Computed values

[r²SCAN] amorphous ternary oxide containing indium and zinc in a mole ratio of 1 to 3, O atom (bonded to 1 In and 3 Zn; 3.30 Å from the defect) at interstitial H (charge -1; as a hydroxyl; nearest metals Zn at 2.3 Å, Zn at 2.4 Å, Zn at 2.5 Å, Zn at 2.7 Å and Zn at 2.9 Å) (remark: not checked against measurements; a learned potential made the glass; it may ionize in a larger cell; metals trap two of the electrons, and in HSE06 such forms are almost never as stable as charge +1; includes a lasting rearrangement of the glass; without the cell's charged background, about 0.2 eV higher per unit of positive charge; with the core hole its sign may differ): initial-state ΔBE(O 1s) vs. the O mean in the defect-free film = 0.14 eV, O 1s binding energy shift in the initial-state approximation, relative to the same atom without the defect = -0.04 eV